Computed values

compound; system; method; remark; ⁶⁷Zn isotropic hf coupling [MHz]; principal ⁶⁷Zn hyperfine coupling constant of smallest magnitude [MHz]; intermediate-magnitude principal value of the ⁶⁷Zn hyperfine tensor [MHz]; principal ⁶⁷Zn HFCC (largest in magnitude) [MHz]
amorphous InGaZnO4; "Zn atom (neighbours O at 1.99, 2.00 and 2.00 Å; nearest metal Zn at 2.70 Å; 1.91 Å from the defect) with the most spin in its sphere at an O vacancy holding one H (charge 0; as H on metal; the missing O was bonded to 1 Ga and 3 Zn; nearest metals Zn at 1.7 Å, Zn at 1.9 Å, Ga at 2.1 Å, Zn at 2.2 Å and In at 3.4 Å)"; DFT-r2SCAN; "not checked against measurements; a learned potential made the glass; it may ionize in a larger cell; the isotropic part lacks core polarization; this form is never the stable one in HSE06"; 385; 375; 376; 404
non-crystalline In–Ga–Zn oxide with [In]:[Ga]:[Zn] = 1:2:1; "Zn atom (neighbours O at 1.90, 1.93 and 2.01 Å; nearest metal Ga at 3.18 Å; 2.15 Å from the defect) at an O vacancy holding one H (charge 0; as H on metal; the missing O was bonded to 1 In, 1 Ga and 1 Zn; nearest metals Ga at 1.8 Å, Zn at 2.2 Å, In at 2.5 Å, Zn at 3.2 Å and Ga at 3.2 Å)"; HSE06 on r2SCAN geometries; "not checked against measurements; a learned potential made the glass; the isotropic part lacks core polarization; this form is never the stable one in HSE06"; 38.1; 33.8; 35.9; 44.5
a-Ga-Zn-O (cation ratio Ga:Zn = 1:5); "Zn atom (neighbours O at 1.92, 1.95, 1.95 and 2.05 Å; nearest metal Ga at 3.06 Å; 5.05 Å from the defect) at an O vacancy holding one H (charge 0; as H on metal; the missing O was bonded to 4 Zn; nearest metals Zn at 2.0 Å, Zn at 2.0 Å, Zn at 2.1 Å, Zn at 2.3 Å and Zn at 3.5 Å)"; LAK on r2SCAN geometries; "not checked against measurements; a learned potential made the glass; it may ionize in a larger cell; the isotropic part lacks core polarization; this form is never the stable one in HSE06"; 14.2; 13.3; 13.7; 15.6
a-Ga-Zn-O (cation ratio Ga:Zn = 1:1); "Zn atom (neighbours O at 1.93, 2.02 and 2.02 Å; nearest metal Zn at 2.65 Å; 1.85 Å from the defect) at an O vacancy holding one H (charge 0; as H on metal; the missing O was bonded to 1 Ga and 3 Zn; nearest metals Zn at 1.8 Å, Ga at 1.9 Å, Zn at 1.9 Å, Zn at 2.0 Å and Zn at 3.7 Å)"; DFT-r2SCAN; "not checked against measurements; a learned potential made the glass; it may ionize in a larger cell; the isotropic part lacks core polarization; this form is never the stable one in HSE06"; 366; 355; 355; 389
amorphous In-Ga-Zn oxide (In:Ga:Zn = 3:2:1); "Zn atom (neighbours O at 1.86, 1.89 and 1.97 Å; nearest metal In at 3.06 Å; 2.17 Å from the defect) at an O vacancy with one H 3.4 Å away (charge 0; as H on metal; the missing O was bonded to 2 In and 2 Ga; the metals nearest to the vacant site are Ga at 1.9 Å, In at 2.0 Å, Zn at 2.2 Å, Ga at 2.9 Å and Zn at 3.7 Å)"; LAK on r2SCAN geometries; "not checked against measurements; a learned potential made the glass; the isotropic part lacks core polarization; this form is never the stable one in HSE06"; 21.1; 18.0; 19.3; 26.1
non-crystalline In–Ga–Zn oxide with [In]:[Ga]:[Zn] = 1:3:2; "Zn atom (neighbours O at 1.86 and 1.89 Å; nearest metal Ga at 2.79 Å; 1.39 Å from the defect) at an O vacancy with one H 3.9 Å away (charge 0; as H on metal; the missing O was bonded to 2 Ga and 1 Zn; the metals nearest to the vacant site are Zn at 1.4 Å, Ga at 1.9 Å, Ga at 2.3 Å, Zn at 3.1 Å and Zn at 3.7 Å)"; HSE06 on r2SCAN geometries; "not checked against measurements; a learned potential made the glass; the isotropic part lacks core polarization; this form is never the stable one in HSE06"; 184; 170; 177; 204
a-Ga-Zn-O (cation ratio Ga:Zn = 1:2); "Zn atom (neighbours O at 1.89, 1.90 and 1.99 Å; nearest metal Ga at 3.02 Å; 4.55 Å from the defect) at an O vacancy with one H 2.1 Å away (charge 0; as H on metal; the missing O was bonded to 1 Ga and 3 Zn; the metals nearest to the vacant site are Ga at 1.7 Å, Zn at 2.1 Å, Zn at 2.4 Å, Zn at 2.4 Å and Zn at 3.3 Å)"; LAK on r2SCAN geometries; "not checked against measurements; a learned potential made the glass; it may ionize in a larger cell; the isotropic part lacks core polarization; this form is never the stable one in HSE06"; 28.5; 27.8; 28.2; 29.4